1. ordered Ta0.75Nb0.25C in Pm-3m, no. 221: r²SCAN formation energy -0.68 eV/atom
2. Na3BaNiBi5 in P21/m, no. 11, no spin: r²SCAN+rVV10 formation energy -0.44 eV/atom
3. NbAl3B8 in P6/mmm, no. 191: r²SCAN formation energy -0.23 eV/atom
4. Mo2SiP in P-6m2, no. 187: r²SCAN formation energy -0.51 eV/atom
5. TiHg2 in P-3m1, no. 164: optB86b-vdW formation energy 0.11 eV/atom
6. SO2 in Aea2: rev-vdW-DF2 formation energy -1.08 eV/atom
7. bismuth antimonide in P4/mmm, no. 123: r²SCAN+rVV10 formation energy 0.06 eV/atom
8. Pb5Cu2Se6 in R-3m, no. 166: HSE06 formation energy -0.51 eV/atom
9. CaCu9Zn4 in I4/mcm: r²SCAN formation energy -0.12 eV/atom
10. Hf3O3N2 in Cmcm, no. 63: r²SCAN formation energy -2.96 eV/atom
11. Pd2Te3 in R-3m, no. 166: r²SCAN+rVV10 formation energy -0.34 eV/atom
12. Tl2VO4 in P21/m, no. 11: r²SCAN+U formation energy -1.69 eV/atom
13. ordered Ga0.25Al0.75As in P-43m, no. 215: HSE06 formation energy -0.57 eV/atom
14. Zn7Ga24O4N26 in Imm2, no. 44: r²SCAN formation energy -0.65 eV/atom
15. ordered WSe0.5S1.5 in P-6m2, no. 187: r²SCAN+D4 formation energy -0.83 eV/atom
16. MgAl3B8 in P6/mmm, no. 191: r²SCAN formation energy -0.12 eV/atom